We ran transition-state theory on optB88-vdW//r²SCAN+rVV10 on the reaction C4H9S* + H2O → BuSH + OH* at a full inhibitor layer of butanethiol (bound by BuSH → C4H9S* + ½ H2; 5.6 per nm²) on bare TiN(100) (1.78 nm² cell, gas at 10 Pa) (remark: r2SCAN+rVV10 missed its lab check on layers' densities and losses) and found that its log10 of the reverse rate constant in s⁻¹ at 250 °C is 11.2, its Arrhenius activation energy for product desorption into the gas phase at 250 °C is 0.87 eV, its lg(k$_{des}$/s⁻¹) for gaseous product desorption, T = 250 °C is 10.4 and its log10 of the probability of reaction per gas-surface collision at 250 °C is -0.1.
When the reaction Ru(dmbd)(CO)3 → C9H9O3Ru* + H* (by C-H scission; Ru(dmbd)(CO)3 = tricarbonyl(2,3-dimethylbutadiene)ruthenium) at a full inhibitor layer of aniline (bound by aniline → C6H6N* + ½ H2; 1.9 per nm²) on pristine Ru(0001) (10 Pa gas pressure, 1.57 nm² cell) is calculated with transition-state theory on r²SCAN+rVV10 (remark: not checked against measurements; an unconfirmed saddle; other bonds change too; with estimated vibrations), the log10 of the reverse rate constant in s⁻¹ at 250 °C is 8.2 and the log10 of the probability of reaction per gas-surface collision at 250 °C is 0.0.